Simulation summary

With PET-OMat-S (machine-learned potential), we obtain for barium strontium telluride (Ba4SrTe5) in R-3m a bulk modulus B0 of 29 GPa.
Calculations on TaNb2Ru2N5 in P3m1 with optB88-vdW yield a DOS near EF (about ±0.2 eV) of 0.851 states/eV per atom.
With HSE06+D3(BJ), we obtain for gallium sulfide (Ga2S5) in C2/m a harmonic mean of the directional hole effective masses of 0.453 m0, a shear modulus (VRH average) of 19.19 GPa, a polycrystalline Young's modulus (Hill) of 46.69 GPa, a largest normal-mode wavenumber at the simulation cell's Brillouin-zone center of 433.6 cm^-1 and a Poisson's ratio νH in the Hill approximation of 0.217.
With r2SCAN, we obtain for the Mg-Ir-Zn compound MgIrZn in Amm2 a V/N of 14.6 Å^3/atom.
Calculations on mercury gallium aluminum selenide (HgGaAlSe4) in I-4 with PBEsol yield an elastic Debye temperature θD of 211.0 K.
With HSE06, we obtain for InGa3As4 in R3m a theoretical direct gap Eg,dir of 0.781 eV. In experiments on In0.25Ga0.75As (alloy, F-43m), the band gap is 1.18 eV (film, strained on GaAs, optical measurement).
Calculations on EuLa3Po4 in Pm-3m with r2SCAN yield a V/N of 36.9 Å^3/atom.
Calculations on the Al-La-Ag-In compound AlLaAgIn in F-43m with PBEsol yield an E_form of -0.27 eV atom⁻¹.
Calculations on LaMgNS in P4/mmm with PBEsol yield a shear modulus (VRH average) of 57.03 GPa, a polycrystalline Young's modulus (Hill) of 143.2 GPa, a second-order elastic constant C11 of 221.0 GPa, a second-order elastic constant C12 of 80.87 GPa and a second-order elastic constant C13 of 37.01 GPa.
With EAM (force field), we obtain for the Ti-Au-Al compound Ti3AuAl2 in P4/mmm a bulk modulus B0 of 66 GPa.
With SevenNet-l3i5 (machine-learned potential), we obtain for CdO6SnTe in P312 a shear modulus (VRH average) of 40.63 GPa, a polycrystalline Young's modulus (Hill) of 107.7 GPa, a second-order elastic constant C11 of 224.3 GPa, a second-order elastic constant C12 of 117.3 GPa, a second-order elastic constant C13 of 57.68 GPa and a second-order elastic constant C33 of 107.0 GPa.
Calculations on strontium palladium germanide (Sr2PdGe) in Amm2 with PBEsol yield a lowest zone-center optical phonon frequency (negative if imaginary) of 57.43 cm^-1, a λe-ph of 0.438 and an electron mean free path λ (300 K) of 4.077 nm.
Calculations on In2GaAlAs3P in Cm with r2SCAN yield an E_form of -0.46 eV atom⁻¹.
With CAM-B3LYP, we obtain for La2O5Te2Zr2 in I4/mmm (at a pressure of 6 GPa) a theoretical E_gap of 4.18 eV.
With r2SCAN, we obtain for the La-Ag-Ga compound LaAg2Ga2 in I4/mmm a DOS near EF (about ±0.2 eV) of 0.498 states/eV per atom.
With HSE06, we obtain for ILi6O5P in F-43m (keeping the Li6PO5Br lattice) an average nearest-neighbor distance ⟨dNN⟩ of 1.853 angstrom and an average distance from the I site to its 12 nearest neighbors of 2.929 angstrom.
Calculations on strontium platinum antimonide (SrPtSb) in P63/mmc with PBEsol+SOC (remark: doubtful: it includes the strain energy of another functional's geometry) yield an E_form of -0.88 eV atom⁻¹.
Calculations on the Pd-Cu-Sn compound PdCu4Sn in F-43m with MVS yield a DOS near EF (about ±0.2 eV) of 0.477 states/eV per atom.
Calculations on calcium cobalt tin germanide (CaCo3SnGe) in P-6m2 (keeping the CaRh3SnGe lattice) with HSE06 (remark: doubtful; without LO-TO splitting) yield a highest phonon wavenumber at q = 0 (without LO–TO splitting) of 269 cm^-1.
Calculations on scandium oxide (Sc3O) in R-3c with SevenNet-0 (machine-learned potential) yield a second-order elastic constant C44 of 18.26 GPa, a Poisson's ratio νH in the Hill approximation of 0.409, a polycrystalline P-wave velocity of 6.327 km/s, a transverse elastic wave velocity in the polycrystal of 2.483 km/s and an elastic Debye temperature θD of 319.5 K.
Calculations on BaSnF6 in Cmme with SevenNet-l3i5+D3(BJ) (machine-learned potential) (remark: without LO-TO splitting) yield a highest phonon wavenumber at q = 0 (without LO–TO splitting) of 513 cm^-1.
With r2SCAN, we obtain for T2-Al2C2Mg a second-order elastic constant C33 of 247.3 GPa, a second-order elastic constant C44 of 93.27 GPa, a Poisson's ratio νH in the Hill approximation of 0.215, a polycrystalline P-wave velocity of 9.684 km/s, a transverse elastic wave velocity in the polycrystal of 5.833 km/s and an elastic Debye temperature θD of 854.5 K.
Calculations on Na2Ga2SSe3 in C2 with PBEsol yield a lowest zone-center optical phonon frequency (negative if imaginary) of 55.88 cm^-1, an average high-frequency dielectric constant of 5.416 and a directionally averaged long-wavelength refractive index of 2.327.
With PBEsol, we obtain for C2F2O6Rb5Tl in Pm a V/N of 18.5 Å^3/atom.